- orthorhombic Ga4NiPtY2 [Amm2]: DFT (r2SCAN) C11 162 GPa, C12 111 GPa, C13 46.3 GPa, C22 193 GPa, C23 80.9 GPa, C33 167 GPa
- orthorhombic Al3Ir2Y3 [Pnma]: DFT (r2SCAN) average Bader volume of Y 16.6 Å³, average Bader volume of Ir 37.8 Å³, average Bader volume of Al 14.4 Å³
- trigonal AuCo8Hf3 [P3m1]: DFT (r2SCAN) product of resistivity and electron mean free path along the least favourable axis 16.1 ×10⁻¹⁶ Ω m², spin polarization of the current 41 %
- monoclinic O4TiZr [P21/c]: DFT (r2SCAN) Zr-site Vzz 9.62 ×10²¹ V/m², EFG asymmetry (Zr) 0.49, Zr quadrupolar coupling magnitude 41.0 MHz, highest NQR transition frequency for Zr 11.8 MHz, Ti-site Vzz -2.81 ×10²¹ V/m², EFG asymmetry (Ti) 0.83
- orthorhombic AgCu3La2 [Fmmm]: DFT (r2SCAN) La 5d orbital occupancy per atom 2.3, centre of gravity of the occupied La 5d states with respect to the Fermi energy -2.16 eV, La 4f orbital occupancy per atom 0.2, centre of gravity of the occupied La 4f states with respect to the Fermi energy -1.83 eV, Cu 3d orbital occupancy per atom 9.7, centre of gravity of the occupied Cu 3d states with respect to the Fermi energy -3.05 eV
- rhombohedral CaCu2Ge2Mg2 [R-3m]: DFT (r2SCAN) Bader partial charge averaged over Ca sites 1.42 e, Bader partial charge averaged over Mg sites 1.54 e, Bader partial charge averaged over Cu sites -0.59 e, Bader partial charge averaged over Ge sites -1.66 e
- tetragonal Ca2In8Ni [P4/mmm]: DFT (r2SCAN) C11 91.4 GPa, C12 32.4 GPa, C13 33.4 GPa, C33 85.1 GPa, C44 25.6 GPa, C66 30.4 GPa
- MgGe2Te3 [Immm]: r²SCAN+rVV10 electron density-of-states effective mass 0.36 mₑ, NC (300 K) 5.4e+18 cm^-3, ΔE to next CB 2.55 eV, effective hole mass 0.12 mₑ, hole DOS effective mass 0.34 mₑ, VB effective density of states at 300 K 5e+18 cm^-3
- orthorhombic CoGaPr [Pnma]: DFT (r2SCAN) net magnetisation without the 4f contribution 0.00 μB per formula unit
- Hf2MnCo2Al5 [P4/mbm]: DFT (r2SCAN) enthalpy of formation -0.46 eV/atom
- BaPdPtGa3 [Cmcm]: DFT (r2SCAN) Bader partial charge averaged over Ba sites 1.29 e, Bader partial charge averaged over Pd sites -0.78 e, Bader partial charge averaged over Pt sites -1.43 e, Bader partial charge averaged over Ga sites 0.31 e
- HfPd9Ag2 [P4/mmm]: DFT (r2SCAN) ε2^inter(0.5 eV) 97, ε2^inter(0.75 eV) 67, ε2^inter(1 eV) 40, ε2^inter(1.25 eV) 32, ε2^inter(1.5 eV) 26, ε2^inter(2 eV) 19
- monoclinic Cu2Pd7 [C2/m]: DFT (r2SCAN) bulk modulus B 179 GPa
- monoclinic NpTe3Tl2 [C2/m]: r²SCAN+rVV10 formation energy relative to the convex hull 38 meV/atom, crystal binding energy relative to isolated atoms 3.60 eV/atom, density 8.02 g/cc, heat of formation with spin-orbit effects included -0.696 eV/atom
- orthorhombic C3CrSc2 [Pbam]: DFT (r2SCAN) electronic DOS at the Fermi energy 0.34 per eV per atom
- tetragonal AlBNb4 [P4/mcc]: DFT (r2SCAN) shear elastic modulus 108 GPa, modulus of elasticity in tension 273 GPa, Poisson's ratio σ 0.26, density 7.29 g/cc, B 189 GPa, universal elastic anisotropy index 0.38